Formula	Symmetry	Method	Result	expt.
Ba$_{2}$MnSe$_{2}$F$_{2}$	No. 115	r2SCAN shifted to the HSE06 gap	refractive index for 589 nm light polarised normal to the c axis 2.23; c-axis refractive index at 589 nm 2.11	-
MgZr$_{2}$Cu$_{2}$	No. 127	r2SCAN	Mg-site V$_{zz}$ 0.97 ×10²¹ V/m²; electric field gradient asymmetry η at the magnesium nucleus 0.10; Mg NQCC (absolute value) 4.65 MHz; highest NQR transition frequency for Mg 1.39 MHz; Zr-site V$_{zz}$ 4.82 ×10²¹ V/m²; electric field gradient asymmetry η at the zirconium nucleus 0.80	-
Ba$_{2}$YScTe$_{5}$	No. 36	r2SCAN+rVV10	stiffness coefficient c$_{11}$ 59.9 GPa; stiffness coefficient c$_{12}$ 22.6 GPa; stiffness coefficient c$_{13}$ 27.9 GPa; stiffness coefficient c$_{22}$ 82.2 GPa; stiffness coefficient c$_{23}$ 21.9 GPa; stiffness coefficient c$_{33}$ 45.5 GPa	-
9R-BaSiO$_{3}$	-	r2SCAN shifted to the HSE06 gap	long-wavelength index of refraction 1.87; electronic dielectric constant 3.51; index of refraction at 589 nm 1.89; static electronic birefringence 0.017; birefringence at 589 nm 0.019; Abbe number 66	BaSiO3 (amorphous): refractive index = 1.646 (at 589 nm)
Ba3Pt3Zn	Cmcm	r2SCAN	N(E$_{F}$) with SOC 0.54 per eV per atom	-
YIrGa$_{3}$	No. 11	r2SCAN	spectral reflectance R(λ) at 450 nm 52 %; spectral reflectance R(λ) at 550 nm 52 %; spectral reflectance R(λ) at 633 nm 51 %; spectral reflectance R(λ) at 650 nm 51 %	-
monazite-type NdAsO$_{4}$	-	r2SCAN shifted to the HSE06 gap	b-axis refractive index at 589 nm 1.85; refractive index approximately perpendicular to (001) at a wavelength of 589 nm 1.86; refractive index at 589 nm in a direction 6° from the a axis 1.91	-
Ca$_{2}$La$_{3}$NpN$_{6}$	No. 2	r2SCAN	average volume of calcium atoms by Bader partitioning 12.8 Å^3; average volume of lanthanum atoms by Bader partitioning 19.7 Å^3; average volume of neptunium atoms by Bader partitioning 16.8 Å^3; average volume of nitrogen atoms by Bader partitioning 16.7 Å^3	-
NbV5C3	C2/m	r2SCAN	Nb-site V$_{zz}$ 15.3 ×10²¹ V/m²; electric field gradient asymmetry η at the niobium nucleus 0.91; Nb NQCC (absolute value) 118 MHz; highest NQR transition frequency for Nb 18.4 MHz	-
GdLuS$_{3}$	No. 63	HSE06	computed smallest valence-to-conduction band separation at the same k-point 1.86 eV	-
La$_{2}$NiIn	No. 123	r2SCAN	width of the energy range where the principal components of Re ε differ in sign 0.00 eV; avg. Im ε$_{inter}$ for λ from 800 to 2500 nm 32	-
Na2SrUBr8	P2/m	r2SCAN+U	saturation magnetization 0.055 T	-
Ag$_{2}$MnAlTe$_{4}$	No. 82	r2SCAN+rVV10	density of states at the Fermi energy 0.39 per eV per atom	-
Ti$_{5}$Fe$_{4}$In	No. 123	r2SCAN	Ti 3d partial density of states at the Fermi level per eV per Ti atom 0.65; Fe 3d partial density of states at the Fermi level per eV per Fe atom 0.66; In 5s partial density of states at the Fermi level per eV per In atom 0.018; In 5p partial density of states at the Fermi level per eV per In atom 0.27	-
SmAuSb$_{2}$	No. 129	r2SCAN+rVV10	Sm 5d orbital occupancy per atom 2.4; barycentre of the filled part of the Sm 5d band referenced to the Fermi energy -2.79 eV; Au 5d orbital occupancy per atom 9.7; barycentre of the filled part of the Au 5d band referenced to the Fermi energy -4.85 eV; Sb 5s orbital occupancy per atom 1.6; barycentre of the filled part of the Sb 5s band referenced to the Fermi energy -9.52 eV	-
La$_{8}$Zn$_{2}$Al	No. 12	r2SCAN	nearest-neighbour bond length d(La–Zn) 2.97 Å; nearest-neighbour bond length d(La–Al) 3.28 Å	-
Sr$_{3}$ZnIn$_{2}$	No. 65	r2SCAN	Zn 3d orbital occupancy per atom 10; barycentre of the filled part of the Zn 3d band referenced to the Fermi energy -7.20 eV; In 5s orbital occupancy per atom 1.7; barycentre of the filled part of the In 5s band referenced to the Fermi energy -5.13 eV; In 5p orbital occupancy per atom 2.8; barycentre of the filled part of the In 5p band referenced to the Fermi energy -1.19 eV	-
LaPt2Ga2	P4/nmm	r2SCAN	width of the energy range where the principal components of Re ε differ in sign 0.00 eV; avg. Im ε$_{inter}$ for λ from 800 to 2500 nm 38	-
AuGeTe$_{2}$	No. 25	r2SCAN+rVV10	stiffness coefficient c$_{44}$ 14.5 GPa; stiffness coefficient c$_{55}$ 53.2 GPa; stiffness coefficient c$_{66}$ 20.6 GPa	-
C$_{14}$H$_{14}$BrNO	No. 2	r2SCAN + SOC	valence-band spin splitting Δ$_{v}$ 0.00 meV; coefficient α of the SOC-induced valence-band spin splitting 0.00 eV Å; conduction-electron spin splitting 0.00 meV; coefficient α of the linear-in-k spin splitting in the conduction band 0.00 eV Å	-
SrLaCuTe$_{3}$	No. 62	r2SCAN+rVV10 shifted to the HSE06 gap	n$_{a}$(589 nm) 3.32; b-axis refractive index at 589 nm 3.26; c-axis refractive index at 589 nm 3.27	-
MnRuRh$_{4}$	No. 123	r2SCAN	nearest-neighbour bond length d(Mn–Rh) 2.63 Å; nearest-neighbour bond length d(Ru–Rh) 2.66 Å	-
Zr$_{9}$Nb$_{4}$O$_{3}$	No. 194	r2SCAN	density of states at the Fermi energy 0.58 per eV per atom	-
TbSb2	Cmce	r2SCAN+rVV10	average QTAIM charge of Tb 1.56 e; average QTAIM charge of Sb -0.78 e	-